Computed values

With r2SCAN with semicore states, we obtain for an O atom (bonded to 3 In at 2.05 to 2.22 Å) in amorphous InGaZnO_x (In/Ga/Zn molar ratio 4/1/1) (defect-free, quenched sample 2) (remark: such values missed their lab check; a learned potential made the glass) a NQCC C_Q for ¹⁷O of 5.63 MHz.

With LAK on r2SCAN geometries, we obtain for an O atom (bonded to 4 Zn; 2.84 Å from the defect) at interstitial H (charge +1; as a hydroxyl; nearest metals Zn at 2.3 Å, Zn at 2.4 Å, Zn at 2.5 Å, Zn at 2.7 Å and Zn at 3.0 Å) in gallium zinc oxide (amorphous, 1 Ga per 5 Zn) (remark: such values missed their lab check; a learned potential made the glass) a NQCC C_Q for ¹⁷O of -2.34 MHz.

With r2SCAN, we obtain for an O atom (bonded to 2 In and 2 Zn; 2.36 Å from the defect) at interstitial H (charge -1; as H on metal; nearest metals Zn at 1.6 Å, In at 2.1 Å, In at 2.3 Å, Zn at 2.6 Å and Zn at 3.1 Å) in amorphous In-Zn oxide (In:Zn = 1:1) (remark: such values missed their lab check; a learned potential made the glass; usually not the lowest form at this charge; includes a lasting rearrangement of the glass) a NQCC C_Q for ¹⁷O of 3.77 MHz and an EFG asymmetry parameter η of 0.28.

Calculations on an O atom (bonded to 1 In and 3 Zn; 3.30 Å from the defect) at an O vacancy (charge 0; the missing O was bonded to 4 Zn; nearest metals Zn at 1.5 Å, Zn at 1.9 Å, Zn at 2.2 Å, Zn at 2.3 Å and Zn at 3.3 Å) in indium zinc oxide (amorphous, 1 In per 3 Zn) with HSE06 on r2SCAN geometries (remark: such values missed their lab check; a learned potential made the glass; includes a lasting rearrangement of the glass) yield a NQCC C_Q for ¹⁷O of -2.29 MHz.

Calculations on an O atom (bonded to 1 In and 3 Zn; 2.80 Å from the defect) at an O vacancy (charge +2; the missing O was bonded to 1 In, 1 Ga and 2 Zn; nearest metals Ga at 1.9 Å, In at 2.4 Å, Zn at 2.4 Å, Zn at 2.9 Å and Zn at 3.0 Å) in amorphous InGaZnO_x (In/Ga/Zn molar ratio 3/1/2) with r2SCAN (remark: such values missed their lab check; a learned potential made the glass; includes a lasting rearrangement of the glass) yield a NQCC C_Q for ¹⁷O of -2.63 MHz and an EFG asymmetry parameter η of 0.49.

Calculations on an O atom (bonded to 2 In, 1 Ga and 1 Zn at 1.98 to 2.15 Å) in amorphous InGaZnO4 (defect-free, quenched sample 1) with LAK on r2SCAN geometries (remark: such values missed their lab check; a learned potential made the glass) yield a NQCC C_Q for ¹⁷O of 1.61 MHz.

With r2SCAN, we obtain for an O atom (bonded to 3 In and 1 Ga at 1.89 to 2.32 Å) in amorphous InGaZnO_x (In/Ga/Zn molar ratio 2/2/1) (defect-free, quenched sample 7) (remark: such values missed their lab check; a learned potential made the glass) a NQCC C_Q for ¹⁷O of -2.90 MHz and an EFG asymmetry parameter η of 0.89.

Calculations on an O atom (neighbours Zn at 1.91 Å (which has 4 O), Zn at 1.92 Å (4 O), In at 2.19 Å (4 O), Zn at 2.25 Å (4 O); 2.25 Å from the defect) at an O vacancy holding one H (charge +1; as H on metal; the missing O was bonded to 1 In, 1 Ga and 1 Zn; nearest metals Ga at 1.8 Å, In at 2.1 Å, Zn at 2.5 Å, Ga at 2.8 Å and Zn at 3.4 Å) in amorphous InGaZnO_x (In/Ga/Zn molar ratio 1/2/1) with r2SCAN (remark: such values missed their lab check; a learned potential made the glass) yield a NQCC C_Q for ¹⁷O of -3.40 MHz and an EFG asymmetry parameter η of 0.83.